According to G0W0@ωB97X-D3(BJ)//ωB97X-D3(BJ), gaseous SnCl3(OH) (name: trichloro(hydroxo)tin) has an ionisation energy of occupied level 1, counted from the highest, degenerate levels grouped of 12.3 eV.
According to G0W0@ωB97X-D3(BJ)//ωB97X-D3(BJ), gaseous SnOBr (name: bromooxotin) (remark: not checked against measurements) has an ionisation energy of occupied level 1, counted from the highest, degenerate levels grouped of 10.1 eV, an ionisation energy of occupied level 2, counted from the highest, degenerate levels grouped of 10.2 eV, an ionisation energy of occupied level 3, counted from the highest, degenerate levels grouped of 10.8 eV, an ionisation energy of occupied level 4, counted from the highest, degenerate levels grouped of 10.9 eV, an ionisation energy of occupied level 5, counted from the highest, degenerate levels grouped of 11.0 eV and an ionisation energy of occupied level 6, counted from the highest, degenerate levels grouped of 11.6 eV.
According to G0W0@ωB97X-D3(BJ)//ωB97X-D3(BJ), gaseous CrCl2 (name: chromium dichloride) (remark: not checked against measurements) has an ionisation energy of occupied level 1, counted from the highest, degenerate levels grouped of 10.2 eV, an ionisation energy of occupied level 2, counted from the highest, degenerate levels grouped of 10.4 eV, an ionisation energy of occupied level 3, counted from the highest, degenerate levels grouped of 11.4 eV, an ionisation energy of occupied level 4, counted from the highest, degenerate levels grouped of 11.9 eV, an ionisation energy of occupied level 5, counted from the highest, degenerate levels grouped of 12.2 eV and an ionisation energy of occupied level 6, counted from the highest, degenerate levels grouped of 12.5 eV.
According to G0W0@ωB97X-D3(BJ)//ωB97X-D3(BJ), gaseous RhO(OH) (name: hydroxooxorhodium) (remark: not checked against measurements) has an ionisation energy of occupied level 1, counted from the highest, degenerate levels grouped of 9.5 eV, an ionisation energy of occupied level 2, counted from the highest, degenerate levels grouped of 10.0 eV, an ionisation energy of occupied level 3, counted from the highest, degenerate levels grouped of 10.1 eV, an ionisation energy of occupied level 4, counted from the highest, degenerate levels grouped of 10.7 eV, an ionisation energy of occupied level 5, counted from the highest, degenerate levels grouped of 11.1 eV and an ionisation energy of occupied level 6, counted from the highest, degenerate levels grouped of 11.8 eV.
According to G0W0@ωB97X-D3(BJ)//ωB97X-D3(BJ), gaseous SiF3(OSiMe3) (name: trifluoro(trimethylsiloxy)silane) has an ionisation energy of occupied level 1, counted from the highest, degenerate levels grouped of 11.3 eV, an ionisation energy of occupied level 2, counted from the highest, degenerate levels grouped of 13.5 eV, an ionisation energy of occupied level 3, counted from the highest, degenerate levels grouped of 14.0 eV, an ionisation energy of occupied level 4, counted from the highest, degenerate levels grouped of 14.2 eV, an ionisation energy of occupied level 5, counted from the highest, degenerate levels grouped of 14.5 eV and an ionisation energy of occupied level 6, counted from the highest, degenerate levels grouped of 14.6 eV.
At the G0W0@ωB97X-D3(BJ)//ωB97X-D3(BJ) level, gaseous LaOBr (name: bromooxolanthanum) (remark: not checked against measurements) shows an ionisation energy of occupied level 1, counted from the highest, degenerate levels grouped of 9.0 eV, an ionisation energy of occupied level 2, counted from the highest, degenerate levels grouped of 9.5 eV, an ionisation energy of occupied level 3, counted from the highest, degenerate levels grouped of 9.7 eV, an ionisation energy of occupied level 4, counted from the highest, degenerate levels grouped of 9.9 eV, an ionisation energy of occupied level 5, counted from the highest, degenerate levels grouped of 10.0 eV and an ionisation energy of occupied level 6, counted from the highest, degenerate levels grouped of 10.4 eV.
According to G0W0@ωB97X-D3(BJ)//ωB97X-D3(BJ), gaseous SiH(OMe) (name: hydrido(methoxo)silicon) has an ionisation energy of occupied level 1, counted from the highest, degenerate levels grouped of 9.1 eV, an ionisation energy of occupied level 2, counted from the highest, degenerate levels grouped of 11.9 eV, an ionisation energy of occupied level 3, counted from the highest, degenerate levels grouped of 14.4 eV, an ionisation energy of occupied level 4, counted from the highest, degenerate levels grouped of 16.0 eV, an ionisation energy of occupied level 5, counted from the highest, degenerate levels grouped of 16.1 eV and an ionisation energy of occupied level 6, counted from the highest, degenerate levels grouped of 17.9 eV.
According to G0W0@ωB97X-D3(BJ)//ωB97X-D3(BJ), gaseous ScF (name: scandium monofluoride) (remark: not checked against measurements; spin-contaminated) has an ionisation energy of occupied level 1, counted from the highest, degenerate levels grouped of 6.7 eV, an ionisation energy of occupied level 2, counted from the highest, degenerate levels grouped of 14.2 eV, an ionisation energy of occupied level 3, counted from the highest, degenerate levels grouped of 14.6 eV, an ionisation energy of occupied level 4, counted from the highest, degenerate levels grouped of 34.4 eV and an ionisation energy of occupied level 5, counted from the highest, degenerate levels grouped of 39.9 eV.
At the G0W0@ωB97X-D3(BJ)//ωB97X-D3(BJ) level, gaseous MgEt(NH2) (name: amido(ethyl)magnesium) shows an ionisation energy of occupied level 1, counted from the highest, degenerate levels grouped of 8.8 eV.
At the G0W0@ωB97X-D3(BJ)//ωB97X-D3(BJ) level, gaseous Sn(NHMe)4 (name: tetrakis(methylamido)tin) shows an ionisation energy of occupied level 1, counted from the highest, degenerate levels grouped of 8.5 eV.
According to G0W0@ωB97X-D3(BJ)//ωB97X-D3(BJ), gaseous TiCl(NH3) (name: amminechlorotitanium) (remark: not checked against measurements; a ground state's spin is unsure) has an ionisation energy of occupied level 1, counted from the highest, degenerate levels grouped of 5.9 eV, an ionisation energy of occupied level 2, counted from the highest, degenerate levels grouped of 6.2 eV, an ionisation energy of occupied level 3, counted from the highest, degenerate levels grouped of 10.0 eV, an ionisation energy of occupied level 4, counted from the highest, degenerate levels grouped of 10.6 eV, an ionisation energy of occupied level 5, counted from the highest, degenerate levels grouped of 14.1 eV and an ionisation energy of occupied level 6, counted from the highest, degenerate levels grouped of 18.8 eV.
According to G0W0@ωB97X-D3(BJ)//ωB97X-D3(BJ), gaseous InHF2 (name: difluorohydridoindium) has an ionisation energy of occupied level 1, counted from the highest, degenerate levels grouped of 12.9 eV.
According to G0W0@ωB97X-D3(BJ)//ωB97X-D3(BJ), gaseous PMe3 (name: trimethylphosphine) has an ionisation energy of occupied level 1, counted from the highest, degenerate levels grouped of 8.7 eV, an ionisation energy of occupied level 2, counted from the highest, degenerate levels grouped of 11.7 eV, an ionisation energy of occupied level 3, counted from the highest, degenerate levels grouped of 13.7 eV, an ionisation energy of occupied level 4, counted from the highest, degenerate levels grouped of 14.0 eV, an ionisation energy of occupied level 5, counted from the highest, degenerate levels grouped of 14.8 eV and an ionisation energy of occupied level 6, counted from the highest, degenerate levels grouped of 15.2 eV.
According to G0W0@ωB97X-D3(BJ)//ωB97X-D3(BJ), gaseous Pd(OH) (name: hydroxopalladium) (remark: not checked against measurements) has an ionisation energy of occupied level 1, counted from the highest, degenerate levels grouped of 8.9 eV, an ionisation energy of occupied level 2, counted from the highest, degenerate levels grouped of 9.1 eV, an ionisation energy of occupied level 3, counted from the highest, degenerate levels grouped of 9.1 eV, an ionisation energy of occupied level 4, counted from the highest, degenerate levels grouped of 9.8 eV, an ionisation energy of occupied level 5, counted from the highest, degenerate levels grouped of 10.4 eV and an ionisation energy of occupied level 6, counted from the highest, degenerate levels grouped of 11.0 eV.
At the G0W0@ωB97X-D3(BJ)//ωB97X-D3(BJ) level, gaseous PEt (name: ethylphosphorus) (remark: not checked against measurements) shows an ionisation energy of occupied level 1, counted from the highest, degenerate levels grouped of 9.1 eV, an ionisation energy of occupied level 2, counted from the highest, degenerate levels grouped of 10.6 eV, an ionisation energy of occupied level 3, counted from the highest, degenerate levels grouped of 11.3 eV, an ionisation energy of occupied level 4, counted from the highest, degenerate levels grouped of 13.2 eV, an ionisation energy of occupied level 5, counted from the highest, degenerate levels grouped of 13.6 eV and an ionisation energy of occupied level 6, counted from the highest, degenerate levels grouped of 14.4 eV.
At the G0W0@ωB97X-D3(BJ)//ωB97X-D3(BJ) level, gaseous CrO(OH) (name: hydroxooxochromium) (remark: not checked against measurements) shows an ionisation energy of occupied level 1, counted from the highest, degenerate levels grouped of 8.9 eV, an ionisation energy of occupied level 2, counted from the highest, degenerate levels grouped of 10.6 eV, an ionisation energy of occupied level 3, counted from the highest, degenerate levels grouped of 10.6 eV, an ionisation energy of occupied level 4, counted from the highest, degenerate levels grouped of 12.0 eV, an ionisation energy of occupied level 5, counted from the highest, degenerate levels grouped of 12.1 eV and an ionisation energy of occupied level 6, counted from the highest, degenerate levels grouped of 12.3 eV.
According to G0W0@ωB97X-D3(BJ)//ωB97X-D3(BJ), gaseous Si(OH)2(OMe)2 (name: dihydroxydimethoxysilane) has an ionisation energy of occupied level 1, counted from the highest, degenerate levels grouped of 11.2 eV, an ionisation energy of occupied level 2, counted from the highest, degenerate levels grouped of 11.9 eV, an ionisation energy of occupied level 3, counted from the highest, degenerate levels grouped of 12.8 eV, an ionisation energy of occupied level 4, counted from the highest, degenerate levels grouped of 13.6 eV, an ionisation energy of occupied level 5, counted from the highest, degenerate levels grouped of 13.9 eV and an ionisation energy of occupied level 6, counted from the highest, degenerate levels grouped of 15.2 eV.
At the G0W0@ωB97X-D3(BJ)//ωB97X-D3(BJ) level, gaseous TiOBr2 (name: dibromooxotitanium) (remark: not checked against measurements) shows an ionisation energy of occupied level 1, counted from the highest, degenerate levels grouped of 11.0 eV, an ionisation energy of occupied level 2, counted from the highest, degenerate levels grouped of 11.4 eV, an ionisation energy of occupied level 3, counted from the highest, degenerate levels grouped of 11.5 eV, an ionisation energy of occupied level 4, counted from the highest, degenerate levels grouped of 11.9 eV, an ionisation energy of occupied level 5, counted from the highest, degenerate levels grouped of 12.8 eV and an ionisation energy of occupied level 6, counted from the highest, degenerate levels grouped of 13.5 eV.
At the G0W0@ωB97X-D3(BJ)//ωB97X-D3(BJ) level, gaseous Ga(hfac) (name: (hexafluoroacetylacetonato)gallium) shows an ionisation energy of occupied level 1, counted from the highest, degenerate levels grouped of 9.8 eV.
According to G0W0@ωB97X-D3(BJ)//ωB97X-D3(BJ), gaseous GaCl(OEt) (name: chloro(ethoxo)gallium) (remark: not checked against measurements) has an ionisation energy of occupied level 1, counted from the highest, degenerate levels grouped of 8.8 eV, an ionisation energy of occupied level 2, counted from the highest, degenerate levels grouped of 10.7 eV, an ionisation energy of occupied level 3, counted from the highest, degenerate levels grouped of 11.0 eV, an ionisation energy of occupied level 4, counted from the highest, degenerate levels grouped of 11.7 eV, an ionisation energy of occupied level 5, counted from the highest, degenerate levels grouped of 11.7 eV and an ionisation energy of occupied level 6, counted from the highest, degenerate levels grouped of 11.8 eV.
According to G0W0@ωB97X-D3(BJ)//ωB97X-D3(BJ), gaseous ZnBr (name: zinc monobromide) (remark: not checked against measurements) has an ionisation energy of occupied level 1, counted from the highest, degenerate levels grouped of 8.7 eV, an ionisation energy of occupied level 2, counted from the highest, degenerate levels grouped of 10.5 eV, an ionisation energy of occupied level 3, counted from the highest, degenerate levels grouped of 11.8 eV, an ionisation energy of occupied level 4, counted from the highest, degenerate levels grouped of 12.5 eV, an ionisation energy of occupied level 5, counted from the highest, degenerate levels grouped of 18.0 eV and an ionisation energy of occupied level 6, counted from the highest, degenerate levels grouped of 23.3 eV.
At the G0W0@ωB97X-D3(BJ)//ωB97X-D3(BJ) level, gaseous TiHCl3 (name: trichlorohydridotitanium) (remark: not checked against measurements) shows an ionisation energy of occupied level 1, counted from the highest, degenerate levels grouped of 12.1 eV, an ionisation energy of occupied level 2, counted from the highest, degenerate levels grouped of 12.1 eV, an ionisation energy of occupied level 3, counted from the highest, degenerate levels grouped of 12.6 eV, an ionisation energy of occupied level 4, counted from the highest, degenerate levels grouped of 12.8 eV, an ionisation energy of occupied level 5, counted from the highest, degenerate levels grouped of 13.1 eV and an ionisation energy of occupied level 6, counted from the highest, degenerate levels grouped of 13.6 eV.
According to G0W0@ωB97X-D3(BJ)//ωB97X-D3(BJ), gaseous P(OMe)3 (name: trimethoxyphosphine) has an ionisation energy of occupied level 1, counted from the highest, degenerate levels grouped of 9.4 eV, an ionisation energy of occupied level 2, counted from the highest, degenerate levels grouped of 11.0 eV, an ionisation energy of occupied level 3, counted from the highest, degenerate levels grouped of 11.3 eV, an ionisation energy of occupied level 4, counted from the highest, degenerate levels grouped of 11.7 eV, an ionisation energy of occupied level 5, counted from the highest, degenerate levels grouped of 12.2 eV and an ionisation energy of occupied level 6, counted from the highest, degenerate levels grouped of 12.7 eV.
According to G0W0@ωB97X-D3(BJ)//ωB97X-D3(BJ), gaseous C3F6 (name: hexafluoropropene) has an ionisation energy of occupied level 1, counted from the highest, degenerate levels grouped of 11.1 eV, an ionisation energy of occupied level 2, counted from the highest, degenerate levels grouped of 14.7 eV, an ionisation energy of occupied level 3, counted from the highest, degenerate levels grouped of 15.8 eV, an ionisation energy of occupied level 4, counted from the highest, degenerate levels grouped of 16.2 eV, an ionisation energy of occupied level 5, counted from the highest, degenerate levels grouped of 16.9 eV and an ionisation energy of occupied level 6, counted from the highest, degenerate levels grouped of 17.3 eV.